We ran rev-vdW-DF2 on Mg substituting for In in Ta3In (Pm-3n) (1 in 8) (remark: doubtful: it includes the strain energy of another functional's geometry) and found that its substitution energy E_sub is 0.9 eV. Experimentally, Pd25Ge9 (P-3) has a = 7.351, c = 10.605 Å. When Pd25Ge9 (P-3, trigonal) is calculated with DFT-r2SCAN, the a-axis lattice constant is 7.408 angstrom and the cell length c is 10.64 angstrom. When a sheet of Ta2BSe2 (R-3m, rhombohedral) (2 layers) is calculated with DFT (LDA), the workfunction is 5.4 eV. When Mn3Fe5 (Pmm2, orthorhombic) is calculated with MEAM (force field), the bulk modulus B is 158 GPa.